DFT results

Crystal & Space group & Case & Method & Remark & Result \\
\hline
Al1 Fe1 Ru1 Ti1 & F-43m & - & r2SCAN & - & N(E) within ~0.4 eV of EF 0.795 states/eV per atom; spin polarization ratio near the Fermi energy -70.69 %; largest single-site spin moment (m_max) 1.340 Bohr magnetons \\
eulytine (bismuth orthosilicate) & - & substitutional vanadium impurity at the silicon site, sublattice concentration 1/6 & DD-RSH-CAM & - & calculated ε(lowest unoccupied) − ε(highest occupied) 5.597 eV; net magnetic moment of the simulation cell (spin only) 1 Bohr magnetons; largest single-site spin moment (m_max) 0.974 Bohr magnetons \\
Mo1 Si8 V1 W2 & P4/mmm & - & PBEsol & - & N(E) within ~0.4 eV of EF 0.232 states/eV per atom \\
CsRbK2Sr4Bi4 & I4mm & - & PET-OMat-S (machine-learned potential) & - & E_form -0.66 eV per atom \\
Ga1 La4 Sn3 & Pmm2 & substitutional lead impurity at the tin site (PbSn) (site 2 of 3), sublattice concentration 1/12 & TM & - & N(E) within ~0.4 eV of EF 0.831 states/eV per atom \\
YRh2Zn4 & P42/mnm & (100) surface, 7.4 Å film & HSE06 & doubtful: it includes the strain energy of another functional's geometry & surface energy per unit area 1.48 J/m² \\
Bi1 Ga1 Se3 & P2_1/m & (010) facet, 7.8 Å slab & PBEsol & doubtful: the cells may differ in a second way, such as a distortion that only some of them made, so their differences needn't come from the stated change & EA 3.98 eV \\
Ca6Pt5Ag & - & (010) film, about 7 Å thick ({110} on the underlying cubic axes) & PBEsol & doubtful & N(E) within ~0.2 eV of EF 0.275 states/eV per atom \\